Sn2CdTeS2 (Cmcm) by r²SCAN+SOC (remark: doubtful: the cell and its end members may not have kept one structure) => mixing enthalpy with respect to I4/mmm Sn2CdS3 and I4/mmm Sn2CdTe3 57.93 meV atom⁻¹